Computed values

Crystal  Space group  Case  Method  Remark  Result
Al6Cu2RhPt3  I4mm, no. 107  (001) biaxial strain, ε = -2%  HSE  -  DOS near EF (about ±0.4 eV) 0.278 states/eV per atom; elastic strain energy 6.979 meV atom⁻¹; average of the two in-plane principal stresses (tension taken as positive) -3.758 GPa
WAlScO6  P312, no. 149  -  GGA-PBEsol  -  V/N 11 Å³/atom
AuCaSi2  P63/mmc, no. 194  -  r2SCAN+rVV10  -  V/N 20 Å³/atom
BiHgBaRb  F-43m, no. 216  -  r²SCAN  -  electron effective mass m* 0.19 m_e
ordered AlAs0.5Sb0.5  P3m1, no. 156  -  WC  -  theoretical smallest direct gap 0.262 eV
ordered Mg0.4Cd0.6S  Imm2, no. 44  -  GGA-PBEsol  without LO-TO splitting  highest phonon wavenumber at q = 0 (without LO–TO splitting) 350 cm^-1
Nb3Ta3As3Sb2P  C2, no. 5  -  r2SCAN+SOC  -  V/N 18 Å³/atom
Ba2AlTaO6  Fm-3m  -  QSGW  -  theoretical bandgap energy 6.4 eV
ordered In0.5Ga0.5S0.5Te0.5  Pm, no. 6  (001) biaxial strain, ε = +2%  DSH  -  theoretical smallest direct gap 1.801 eV
Ba3SiO  Imma  -  LDA  -  formation enthalpy -1.5 eV/atom
AlGa6As7  I-4m2, no. 119  -  GFN1-xTB (tight binding)  -  V/N 24 Å³/atom
Mg6CaBa2Sb6  P-31m, no. 162  -  GGA-PBEsol  -  speed of sound (longitudinal, polycrystalline) 4.152 km/s; S-wave velocity of the polycrystalline material 2.443 km/s; ΘD (elastic) 258.0 K